First-principles data

According to PBE0-D3(BJ), the gas-phase reaction WO2F2 + NH3 → WO2F(NH2) + HF has an imaginary frequency of the transition state (absolute value) of 156 cm-1, a d(N-H) of the breaking bond in the transition state of 1.504 angstrom, a d(W-F) of the breaking bond in the transition state of 2.415 angstrom, a TS F-H bond distance (bond being made) of 1.010 angstrom and a TS W-N bond distance (bond being made) of 2.041 angstrom.
At the r2SCAN+rVV10 level, the reaction AlCl2* + F* + SiCl4(g) → AlCl3* + SiFCl3(g) at a top Al atom (originally bonded to 5 F) on α-AlF3(01-12), 5c site (surface unit cell of 1.92 nm²) (remark: not checked against measurements; a state may be metastable) shows an energy change on ligand uptake of 1.21 eV.
At the PBE0-D3(BJ)//ωB97X-D3(BJ) level, the gas-phase reaction MoOF4 + HCl → MoOClF3 + HF (remark: the same calculation in ωB97M-V missed its lab check on transition metals' reaction enthalpies) shows an enthalpy of reaction at 298 K of 14.3 kJ/mol.
At the DFT (PBEsol) level, polar orthorhombic (Pca21) Hf0.25Zr0.75O2 with uncompensated vacancies on 4.69% of the O sites (stress-free, one quasi-random Zr24Hf8O61 cell, uniform polarization reversal with oxygen crossing the cation planes, through Pbcm) (remark: not checked against measurements) shows a ΔE_sw (switching barrier) of 110.4 meV per formula unit, an end-point energy difference of the switching path (final minus initial) at fixed dopant arrangement of 3.1 meV per formula unit and a P_s = ΔP/2 along the c axis of 63.4 μC/cm2.
At the rev-vdW-DF2 level, an ordered monolayer of the thiol C12H26S (R-SH → RS* + ½ H2, R = dodecyl) on bare Au(111) (4.58 molecules per nm², 1 per cell) (remark: not checked against measurements; without the herringbone reconstruction) shows a work function of the bare surface of 5.44 eV.
According to PBEsol + Landauer transport, the hcp Ti(0001) / fcc Cu(111) junction (listed from the bottom up, matched at 3:4 surface cells, strained by up to 0.3%, each crystal's close-packed rows turned from the last one's by 30°) (remark: the same calculation in r2SCAN missed its lab check; an idealized interface; may not be converged) has an AR of 4.22 fΩ m², a mean electron reflectivity seen from the lower Ti of 74.4 %, an electron reflection coefficient R (mean), top Cu side incidence of 83.2 % and a G/A (Landauer) of 0.1869 ×10¹⁵ S/m².
According to rev-vdW-DF2, an ordered monolayer of the phosphonic acid C11H25O4P (R-PO(OH)2 → RPO3H* + ½ H2, R = 11-hydroxyundecyl) on bare W(110) surface (surface density 4.04 molecules per nm², 2 in each cell) (remark: this kind of calculation missed its lab check; such changes were mostly too negative) has a ΔΦ of -3.09 eV.
At the vdW-DF2 level, C2H2 adsorbed on the clean Co(0001) surface (molecular adsorption, coverage 1.19 nm⁻²) (remark: the same calculation in r2SCAN+rVV10 missed its lab check) shows an adsorption energy (negative if bound) of -1.56 eV.
At the ωB97M-V//ωB97X-D3(BJ) level, gaseous MnF3 (name: manganese trifluoride) shows a manganese 3d content of the orbital containing the added electron in the relaxed negative ion of 59 %, a fluorine 2p content of the orbital containing the added electron in the relaxed negative ion of 39 % and a r_rms (added-electron orbital, anion at its optimized geometry) of 1.4 angstrom.
According to PBE0-D3(BJ), the gas-phase reaction CH3NNH → CH3NN + H (remark: not checked against measurements) has a reaction enthalpy at 298 K of 261.4 kJ/mol and a reaction entropy at 298 K and 1 bar of 122 J/(mol K).
At the PBEsol ΔSCF on r2SCAN geometries level, a Ti atom (bonded to 2 O at 1.88 to 2.03 Å and 5 N at 2.11 to 2.56 Å; bonded to the added O; 0.4 Å outside the electrode's outer plane) at interstitial O (1.7 Å into the monoclinic HfO2(010) from the electrode's outer plane) in a stack of TiN(001)/m-HfO2(010)/TiN(001) stack with 3.7 extra O atoms per nm² (remark: atoms' shifts narrowly missed their lab check; one small model of the interface; includes a wider rearrangement of the stack) shows a defect-induced shift in the Ti 2p binding energy of the same atom of 0.34 eV, an initial-state contribution to the Ti 2p core-level shift relative to the same atom without the defect of 0.35 eV and a final-state component of the Ti 2p CLS vs. the same atom in the defect-free cell of -0.01 eV.
At the r2SCAN+rVV10 level, the reaction Si-O + NH3 → Si-NH2 + H-O of one molecule with one Si-O bond in vitreous SiO2 (single typical site: bond length 1.63 Å, Si under attack with 4 O neighbors, departing O with 2 Si neighbors and a bond angle of 126°) (remark: this method missed its lab check on reaction energies; a learned potential made the glass) shows an overall reaction energy from the free gas molecule and guest-free glass to the product (negative if downhill) of 1.04 eV.
At the DFT (r2SCAN) level, a Ga atom (neighbours O at 1.81, 1.82, 1.88 and 1.92 Å; nearest metal Zn at 3.05 Å; 2.86 Å from the defect) at interstitial H (charge +1; as a hydroxyl; nearest metals Zn at 2.5 Å, In at 2.6 Å, Ga at 2.9 Å, Zn at 2.9 Å and Zn at 3.1 Å) in a-InGaZnO4 model prepared by cooling at 3 K/ps (remark: such values missed their lab check; a learned potential made the glass; includes a lasting rearrangement of the glass; the sign means little, as η is near 1) shows a quadrupole interaction constant C_Q of the ⁷¹Ga nucleus of 10.6 MHz and a quadrupolar asymmetry parameter η_Q of 0.92.
At the DFT (r2SCAN) level, h-BN-like bulk AlN (layers kept flat) with 16.7 cat.% In filling consecutive basal planes one at a time (Al40In8N48 supercell, zero stress) (remark: not checked against measurements) shows a ΔE vs. wurtzite (B4) of 331.5 meV per formula unit.
At the DFT (r2SCAN) level, the extrinsic SF on (111) in iridium (space group #225) (remark: not checked against measurements) shows a fault energy per unit area of 408 mJ/m² and an unrelaxed fault energy of 414 mJ/m².
According to r2SCAN-D4/SMD//B3LYP-D4, neutral aqueous hydrolysis of InCl2(H2O)–PH2 (a cluster mimicking InP) at the In–P bond (3 extra explicit H2O, pure water, hydrolysis reaction) (remark: this method missed its lab check; the change with temperature is unreliable; the metal has fewer neighbors than in many solids, so may react far more easily than its film; the metal may hold too few waters; ωB97M-V's barriers on metals are below measured ones) has a log10 of the pseudo-first-order Eyring rate constant per bond in s⁻¹ at 80 °C in pure water of 2.2 and a log10 of the pseudo-first-order Eyring rate constant per bond in s⁻¹ at 160 °C in pure water of 2.5.
According to HSE06 on r2SCAN geometries, an O atom (bonded to 2 In and 1 Ga; 2.99 Å from the defect) at an O vacancy (charge +2; the missing O was bonded to 3 In and 1 Zn; nearest metals In at 2.1 Å, In at 2.4 Å, Zn at 2.5 Å, In at 2.8 Å and Zn at 3.1 Å) in amorphous In-Ga-Zn-O (In:Ga:Zn = 2:1:1) (remark: such values missed their lab check; a learned potential made the glass; includes a lasting rearrangement of the glass) has a ¹⁷O QCC (C_Q) of 5.11 MHz.
At the DFT (LDA) level, Zn/Hf co-doped zinc-blende AlN (12.5% Zn and 12.5% Hf, as fractions of cation sites) (fully relaxed, single Al36Zn6Hf6N48 SQS) (remark: not checked against measurements) shows a ΔE vs. wurtzite (B4) of 24.1 meV per formula unit.
At the transition-state theory with Eckart tunneling on ωB97M-V//ωB97X-D3(BJ) level, the gas-phase reaction Ru(dmpd)2 + Si(OH)4 → Ru(OSi(OH)3)(dmpd) + Hdmpd (second reactant: a molecular model of a silanol, in a model with no Si-H; surface modeled: silica; Hdmpd: 2,4-dimethyl-1,3-pentadiene, dmpd: 2,4-dimethylpentadienyl) (remark: not checked against measurements; part of the path wasn't followed, so the barrier may be higher) shows a log10 of the reaction efficiency k/k_coll at 100 °C in the high-pressure limit of -14.4, a log10 of the reaction efficiency k/k_coll at 200 °C in the high-pressure limit of -12.7, a log10 of the reaction efficiency k/k_coll at 300 °C in the high-pressure limit of -11.6 and a log10 of the reaction efficiency k/k_coll at 400 °C in the high-pressure limit of -10.8.
According to dielectric-dependent r2SCAN hybrid on r2SCAN geometries, substitutional Ge on the Si site at the Lomer dislocation core in elemental silicon (space group #227) (Burgers vector 1/2⟨110⟩, line along ⟨110⟩, glide plane (001), core structure: 5/7 ring, one defect per 15.4 Å of line) (remark: the same calculation in r2SCAN missed its lab check; the crystal between the cell's cores is strongly sheared) has an E_b to the dislocation (q = 0, E_b > 0 attractive) of 0.20 eV.
At the harmonic transition-state theory on rev-vdW-DF2 level, SiH3CH3(a) → SiH2CH3(a) + H(a) on the Si-terminated (111) face of TiSi2, Strukturbericht C54 (remark: this method missed its lab check on barriers; only an estimate, as no saddle converged) shows a log10 of the forward rate coefficient in s⁻¹ at 200 °C of 11.9, a log10 of the forward rate coefficient in s⁻¹ at 300 °C of 11.9, a log10 of the forward rate coefficient in s⁻¹ at 400 °C of 11.9, a log₁₀(k_−1/s⁻¹), reverse step, per site with θ = 1 for each reacting adsorbate, T = 300 °C of 9.2 and a log10 of the reactive sticking probability at 300 °C of -0.5.
At the DFT (r2SCAN) level, the CsCl-type RuAl Σ3 (112)[1-10] symmetric tilt boundary with Ni replacing Al (boundary loaded with 2.29 solute atoms per nm²) (remark: a lower, rearranged form isn't counted) shows a nearest-neighbour Ni–Al spacing (minimum) of 2.50 angstrom, a nearest-neighbour Ni–Ru spacing (minimum) of 2.53 angstrom, a Bader charge of the Ni solute of -0.18 e and a solute-induced expansion normal to the boundary (relative to the clean boundary) of -0.05 angstrom.
At the r2SCAN+SOC level, tetratin triphosphide (space group #166) (r²SCAN geometry) shows an areal ballistic conductance for transport normal to the (0001) plane of 0.266 ×10¹⁵ S/m², an areal ballistic conductance for transport normal to the (10-10) plane of 0.402 ×10¹⁵ S/m², an areal ballistic conductance for transport normal to the (11-20) plane of 0.415 ×10¹⁵ S/m² and an areal ballistic conductance for transport normal to the (10-11) plane of 0.399 ×10¹⁵ S/m².
According to ωB97M-V/SMD//B3LYP-D4 with no outer waters, the aqueous conversion of [Sn(NO3)(OH)3(H2O)2] (octahedral, singlet, ligand bound by 1 O) to [Sn(NO3)(OH)3(H2O)] (trigonal bipyramidal, singlet, ligand bound by 1 O) (balanced by liquid water; ligand, in any protonation state: nitrate) (remark: not checked against measurements) has a change in standard Gibbs free energy at 25 °C of 10.8 kJ/mol.
According to transition-state theory on PBEsol, a Rh self-adatom on Rh(111) in the presence of 0.25 ML C (remark: not checked against measurements; the search for paths was incomplete; the added element's arrangement is assumed) has a rate constant k_hop(25 °C) per path, easiest direction of 2.4e-15 s⁻¹, a rate constant k_hop(100 °C) per path, easiest direction of 7.3e-10 s⁻¹, a rate constant k_hop(250 °C) per path, easiest direction of 0.0013 s⁻¹ and a rate constant k_hop(400 °C) per path, easiest direction of 3.8 s⁻¹.
At the LAK ΔSCF on r2SCAN geometries level, an O atom (bonded to 1 Ti at 1.83 Å and 1 Ta at 1.86 Å with an angle of 121°; 1.8 Å into the amorphous Ta2O5 from the electrode's outer plane) in a stack of a-Ta2O5 between two TiN(001) contacts (5.2 extra O/nm²) (remark: atoms' shifts narrowly missed their lab check; one small model of the interface; the shift's zero is unsure by a few tenths of an eV) shows an O 1s XPS chemical shift referenced to the average binding energy of amorphous Ta2O5 sites 3 to 5.5 Å from the metal of -0.67 eV.
At the LAK + Landauer transport level, interstitial C at the asymmetric 35.4° grain boundary (1 -4 1)/(-11 -4 5) (Σ27) in fcc Cu (site ranked 59 of 65 from the most stable by a learned potential, 1.23 solute atoms per nm²) (remark: the same calculation in r2SCAN missed its lab check on pure metals' clean boundaries) shows a change in specific resistance relative to the clean grain boundary of 0.158 fΩ m², an AR of 0.329 fΩ m², an electron reflection coefficient R (mean) of 27.1 % and a G/A (Landauer) of 0.8230 ×10¹⁵ S/m².
According to DFT (r2SCAN), monoclinic (P21/c) HfO2 with uncompensated vacancies on 1.56% of the O sites (clamped to the polar phase's (001) plane at 0% biaxial strain, in its own lowest orientation, Hf32O63 cell) (remark: not checked against measurements) has a calculated energy band gap (counting any defect levels) of 1.97 eV.
According to DFT (r2SCAN), gadolinium-doped Hf0.5Zr0.5O2 in the polar Pca2_1 phase, Gd on 6.25% of cation sites with compensating V_O on 1.56% of O sites (film orientation (111), biaxial strain +3%, one Hf15Zr15Gd2O63 SQS, switching path: uniform, via tetragonal) (remark: the same calculation in r2SCAN+rVV10 missed its lab check; real films switch at far lower fields) has a forward-switching intrinsic E_c, from the steepest gradient of the energy–polarization path of 13.9 MV/cm and an intrinsic coercive field for backward switching, from the steepest slope of the energy path of 1.7 MV/cm.
At the hybrid DFT (HSE06) level, an O vacancy with added 2 H near the interface of HfO2/SiO2 on Si0.75Ge0.25(001) strained to Si (in a-SiO2, 0.1 Å from Si0.75Ge0.25/SiO2 interface 1 at the top Si0.75Ge0.25(001) surface) (remark: one site in one model; a metastable level; the passivant doesn't stay bonded at the defect; its depth differs with its charge; this method missed its lab check) shows a Fermi level position above the Si0.75Ge0.25 VBM where the stable charge state changes between +2 and +1 of 0.00 eV.
At the DFT (PBEsol) level, an adsorbed titanium cluster of 4 atoms on clean α-Al2O3(0001) (lowest-energy structure found, unreacted with the surface) (remark: the same calculation in r2SCAN+rVV10 missed its lab check; the flat form isn't level) shows an energy gain per atom on clustering of isolated adatoms (positive if clustering is favourable) of 0.99 eV, an energy to remove one atom from the cluster as an isolated adatom of 1.43 eV, an E_form per atom (vs. bulk metal) of 1.22 eV, an average energy per atom needed to remove all atoms of the cluster from the surface to vacuum as free atoms of 4.61 eV and a reaction energy for dissociation into adsorbed fragments of 2 and 2 atoms of 1.34 eV.
At the rev-vdW-DF2 level, Si-terminated PtSi(011) slab (axes b < a < c) carrying adsorbed SiH3F (remark: this method missed its lab check on binding energies) shows a Gibbs adsorption energy within the harmonic approximation at 200 °C and 10 Pa of 0.79 eV, a Gibbs adsorption energy within the harmonic approximation at 300 °C and 10 Pa of 0.99 eV and a Gibbs adsorption energy within the harmonic approximation at 400 °C and 10 Pa of 1.19 eV.